HSE06 run on K2SeS2O6 (P21/c) finished: calculated band gap E_g = 4.41 eV
r2SCAN+rVV10 run on tetragonal La₅SnSe₄ (#87), tin-119 Mössbauer spectra finished: Sn Mössbauer isomer shift with respect to CaSnO₃ or SnO₂ = 2.01 mm/s, tin quadrupole splitting Δ = -0.28 mm/s, EFG V_zz (Sn) = 3.36 ×10²¹ V/m², EFG asymmetry (Sn) = 0.00
r2SCAN run on rhombohedral Sc₃Co₈Ga (#160) finished: ΔH_f = -0.25 eV atom⁻¹
r2SCAN run on monoclinic Li₂CeFeH₈ (#10) finished: shortest Fe–H bond length = 1.57 angstrom, shortest Li–H bond length = 1.80 angstrom, shortest Ce–H bond length = 2.44 angstrom
r2SCAN run on rutile SnO2 (P42/mnm) finished: EFG V_zz (Sn) = 5.40 ×10²¹ V/m², EFG asymmetry (Sn) = 0.72, EFG V_zz (O) = -10.5 ×10²¹ V/m², EFG asymmetry (O) = 0.12, modulus of the oxygen nuclear quadrupole coupling e²Qq/h = 6.48 MHz, frequency of the uppermost O NQR line = 1.94 MHz
r2SCAN+rVV10 run on monoclinic Cs₂MgCd₂Te₄ (#12) finished: hole mass 17° off the c-axis = 0.43 m_0, hole mass 17° off the bc-plane normal = 1.5 m_0, b-axis hole effective mass = 8.1 m_0
HSE06 run on tetragonal VSe₂O₆ (#103) finished: calculated min. direct gap = 3.36 eV
r2SCAN run on BaRu2B2 (I4/mmm) finished: N_5d(E_F) of Ba in states/(eV·Ba atom) = 0.40, N_4d(E_F) of Ru in states/(eV·Ru atom) = 0.75, N_2p(E_F) of B in states/(eV·B atom) = 0.13
r2SCAN run on orthorhombic YIrSi (#62) finished: DOS(E_F) (with SOC) = 0.33 per eV per atom, cohesive energy per atom with spin-orbit coupling (SOC) = 6.18 eV atom⁻¹
r2SCAN run on orthorhombic FeRhPt₂ (#65) finished: μ_0M_s = 0.95 T, spin polarization of the density of states at the Fermi level = -8 %
r2SCAN run on rhombohedral PbZn(SO₄)₂ (#148) finished: m_e* = 0.97 m_0
r2SCAN run on Mg3Ni2AuIn3 (P-62m) finished: shortest Mg–Au bond length = 2.69 angstrom, shortest Mg–Ni bond length = 2.72 angstrom, shortest Ni–In bond length = 2.84 angstrom